Task: estimate the PBE result for monoclinic Pb$_{2}$P$_{2}$S$_{7}$ (C2, No. 5) (-0.5% [001] uniaxial strain) (remark: doubtful: it relaxed to a cell whose proportions differ from the given one's by over 8%).
Answer: hole effective mass (harmonic mean over directions) 1.033 m₀, strain energy per atom 0.027 meV/atom and uniaxial stress σ (positive in tension) -0.093 GPa

Task: estimate the rev-vdW-DF2 result for 1T-tin diselenide (+2% [1$\bar{1}$00] uniaxial strain).
Answer: strain energy per atom 2.590 meV/atom and uniaxial stress σ (positive in tension) 1.531 GPa

Task: estimate the MACE-MPA-0 (machine-learned potential) result for trigonal ordered ZnS$_{0.25}$Se$_{0.25}$Te$_{0.5}$ (P3m1, No. 156).
Answer: heat of formation -0.58 eV/atom

Q: What does SevenNet-0+D3(BJ) (machine-learned potential) give for MgZn3O4 (Cm) (Cm order with 46% unlike pairs)?
A: The total energy with respect to the Pm-ordered phase is 1.409 meV/atom.